Calculated properties

rutile GeO<sub>2</sub> [P4<sub>2</sub>/mnm, no. 136], Os dopant on a Ge site, charge +1, spin 3/2, about D2h symmetry, nucleus: Ge with 6 O at 1.85 to 1.90 Å, 3.47 Å from the atom with the most spin, mean of 4 alike
functional: DD-PBE0 on HSE06 geometries
remark: the ground state is unsure
e²qQ/h of ⁷³Ge: 15.6 MHz
net spin within the atom's Voronoi cell: 0.003 electrons